Simulation summary

Formula; Symmetry; Case; expt.; Functional; Remark; Theoretical energy gap [eV]
NiCoGeSi; Pmn2_1; 2 + 2 superlattice; -; PBE; -; 0.00
CaMg2Sb2 (calcium magnesium antimonide); P-3m1; -; -; HSE06@PBE; -; 1.46
Ge2S3Se; P3m1; -; -; PBE0; doubtful: the step to a band edge, which was taken from another method's bands, may not hold here; 0.87
PbSnSi2Ge4; P3m1; 2 + 2 superlattice; -; HSE06; doubtful: the step to a band edge, which was taken from another method's bands, may not hold here; 0.00
NbTiN2; P-3m1; -; -; PBE; -; 0.00
NbSSe; -; two-dimensional crystal, two layers, parallel, Se over a hollow; -; PBE; -; 0.00
HfZrO4 (hafnium zirconium oxide); P-4m2; -; -; HSEsol; -; 5.90
intermetallic MgInNb6; Pm-3; 1 + 1 superlattice; -; PBEsol; -; 0.00
AlInGaSb3; P-4m2; 1 + 1 superlattice; -; PBE; -; 0.00
RbLaHfZrO6; Cm; 1 + 1 superlattice; -; HSE06@PBE; -; 5.25
Al2In2AsSb3; Pmm2; -; -; r2SCAN; -; 0.53
In2AlGaAs4 (indium aluminum gallium arsenide); Pm; 2 + 2 superlattice; -; PBE; -; 0.30
Zn2Mg2SSeTe2; P4mm; 1 + 1 superlattice; -; PBE; -; 0.00
ideal beta-cristobalite GeO2; -; -; GeO2 (rutile, P42/mnm): band gap = 4.68 eV; LDA; -; 2.79
InSbSe2Te; -; two-dimensional crystal, two layers, parallel, Te over Se; -; HSE06; -; 0.15
Cd4SSe2Te; Pmmm; -; -; LDA; -; 0.00